Calculated properties

Zn2SnO4 (P4122) doped to 1.5×10²¹ cm⁻³ with Ga on the Zn sublattice (6.25% of sites) (ordered array of neutral impurities, 6 nearest-neighbor O, pure host's r2SCAN lattice, local symmetry 2, spin-orbit coupling neglected) was studied in TASK on r2SCAN geometries (remark: not checked against measurements; another form is close in energy, and other methods may prefer it), where its ΔE on doping of the lowest split VBM level equals -0.406 eV, its share of the valence-band-edge spectral weight in the lowest split level equals 13 %, its doping-induced shift of the second-lowest sublevel of the split valence band edge equals -0.064 eV, its SW of the 2nd-lowest VBM sublevel equals 45 %, its shift of the third-lowest valence-band-edge sublevel upon doping equals 0.018 eV and its share of spectral weight in the third-lowest sublevel of the split VBM equals 31 %.
Within harmonic transition-state theory on r2SCAN+rVV10//rev-vdW-DF2, the reaction Ru(CH3)Cp(CO)2* → Ru(CH3)Cp(CO)* + CO* on Ru(0001) precovered with 6.3 CH3 per nm² (simulation cell of 1.59 nm² in the surface plane) (remark: the same calculation in rev-vdW-DF2 missed its lab check on clean surfaces' barriers; the layer rearranges into a higher form than its reference, and a lower one may exist; the search may have missed a lower arrangement of the layer; any barrier to entering the layer is left out; may be too fast, as any rise to the separated fragments isn't counted) is found to have a common logarithm of the reaction probability per surface collision from the gas phase at 300 °C, layer blocking not included of 0.0.
Os replacing Ti in antiferrodistortive strontium titanate (net spin moment: 3 μB for charge +1, 2 μB for charge 0) was studied in DFT-r2SCAN (remark: depends on the cell's size; may include a distortion of the host itself; such energies were too low in their lab check), where its vertical optical ionization energy, electron to the conduction band, initial charge state 0 equals 1.04 eV and its vertical emission energy for radiative capture of a hole by the defect in charge state 0 equals 1.27 eV.
An ordered monolayer of the amine C4H11N (R-NH2 → RNH2*, R = butyl) on bare WC(0001), ending in W (molecules packed at 5.47 per nm², 2 to a cell) was studied in rev-vdW-DF2 (remark: this kind of calculation missed its lab check), where its d_SAM (top uncoated-surface atom to top adsorbate atom, excl. H) equals 7.3 Å.
Within DD-RSH-CAM, Si on P's site in InAl3P4 (P-43m) (an ordered alloy) (remark: this method missed its lab check on levels) is found to have an emission FWHM at 300 K for electron capture in charge state 0 of 0.32 eV.
The reaction Hf-O + H2 → Hf-H + H-O of one molecule with one Hf-O bond in amorphous HfAl2O5 (at one 2 Å bond picked as typical, with the attacked Hf bonded to 7 O, and the leaving O to 1 Al and 2 Hf at angles of 103° and 121° to the bond, at the transition state) was studied in r2SCAN+rVV10 (remark: a learned potential made the glass; the attacked bond doesn't fully break), where its QTAIM charge of the attacked Hf center equals 2.60 e, its Bader charge on the leaving O atom equals -1.39 e, its Bader charge on the attacking H atom of the molecule equals -0.54 e and its net Bader charge on the transferring H equals 0.50 e.
A Ga atom (bonded to 4 O; 4.00 Å from the defect) at an O vacancy (charge +2; the missing O was bonded to 1 In and 2 Ga; nearest metals Ga at 2.1 Å, Ga at 2.3 Å, In at 2.4 Å, Ga at 3.1 Å and Ga at 3.2 Å) in In-Ga-O in the amorphous phase (In:Ga at. ratio 1:5) was studied in DFT-r2SCAN (remark: such values missed their lab check; a learned potential made the glass; includes a lasting rearrangement of the glass), where its ⁷¹Ga QCC (C_Q) equals -12.8 MHz and its EFG asymmetry parameter η equals 0.28.
Within rev-vdW-DF2, an ordered monolayer of the phosphonic acid C10H6F17O3P (R-PO(OH)2 → RPO3* + H2, R = 1H,1H,2H,2H-perfluorodecyl) on bare Ta(110) (3.72 molecules per nm², 2 per cell) (remark: not checked against measurements) is found to have a reaction energy per molecule relative to the uncoated surface and gas-phase molecules (negative = favorable) of -4.63 eV, an energy change per unit area on reaction of the gas with the uncoated surface (negative if energy is released) of -17.3 eV/nm² and a surface work function prior to functionalisation of 5.06 eV.
The etch step (*P)2(*PCl)GaCl → the surface without it + GaCl(g) (GaCl leaving; once the site has reacted with 1 Cl2) on bare GaP(110) (1.25 nm² cell) was studied in r2SCAN+rVV10 (remark: not checked against measurements), where its reaction energy with the separated products as the final state equals 3.19 eV and its product desorption energy equals 1.30 eV.
Li replacing Hf in ordered Hf0.5Zr0.5O2 (No. 2) (ordered phase of the alloy) was studied in DFT-HSE06, where its nearest-neighbour Li–O distance, charge state -3 equals 1.94 Å and its Li displacement from the ideal lattice site, charge state -3 equals 0.23 Å.
a shorted capacitor of wurtzite Al0.67Sc0.33N (0001) between Mo(110) electrodes (8 cation planes thick, ordered alloy with zigzag chains of the rarer cation, bcc Mo strained to fit the film, abrupt single-domain model, with Ru in place of the metal of the electrode's first plane at its top interface, polarized toward the top interface, planes counted from the interface that the polarization points away from) was studied in r2SCAN+rVV10 (remark: not checked against measurements; an electrode reconstructed), where its out-of-plane polar cation–anion displacement δ_z in cation plane 1 equals 0.54 Å, its out-of-plane polar cation–anion displacement δ_z in cation plane 2 equals 0.51 Å, its out-of-plane polar cation–anion displacement δ_z in cation plane 3 equals 0.51 Å, its out-of-plane polar cation–anion displacement δ_z in cation plane 4 equals 0.52 Å, its out-of-plane polar cation–anion displacement δ_z in cation plane 5 equals 0.52 Å and its out-of-plane polar cation–anion displacement δ_z in cation plane 6 equals 0.52 Å.
Within DFT-r2SCAN, F-43m InSb containing 4.5×10²⁰ cm⁻³ of Si_In defects (3.12% of In sites) (periodically arranged neutral dopants, cell fixed to the undoped r2SCAN+rVV10 one) (remark: not checked against measurements) is found to have a SOC-induced change in E_F − E_CBM (undoped host, rigid-band approximation, same electron concentration) of -0.122 eV.
H in place of one Pt atom 4.0 Å below the Si-terminated PtSi(011) surface (axes b < a < c, H sits at the side of the vacancy, whose formation is included) was studied in BEEF-vdW on rescaled rev-vdW-DF2 geometries (remark: the same calculation in rev-vdW-DF2 missed its lab check on pure metals), where its substitution energy of H for Pt, H from gaseous ½ H2, Pt returned to solid Pt equals 2.35 eV.
Within RPBE + harmonic transition-state theory, migration of the S interstitial in cobalt (Co) (No. 225) (ferromagnetic phase, in S2 at P = 1 bar, infinite-dilution behavior and no compound precipitation assumed) (remark: not checked against measurements) is found to have a log10 P (permeability in atoms/m/s, T = 100 °C) of -18.7, a log10 P (permeability in atoms/m/s, T = 400 °C) of -2.3 and a log10 P (permeability in atoms/m/s, T = 800 °C) of 5.4.
Within rev-vdW-DF2, the band of the symmetric Ru-O stretch of O bonded to Ir and Ru (one mode per cell) at the reacting site after the step RuO4 → RuO3* + O* on Ir(111) with no preadsorbed species (lateral cell size 1.0 nm²) (remark: such values missed their lab check in r2SCAN+rVV10; the product may have lower forms) is found to have a harmonic vibrational wavenumber ν̃ of 674 cm^-1.
the reaction CuI* + H* → Cu* + HI* on Al/Cu-terminated η2-CuAl(001) (axes b < c < a) was studied in RPBE//rev-vdW-DF2 (remark: this method puts whole depositions too far uphill), where its energy of reaction with all species adsorbed separately equals 2.01 eV.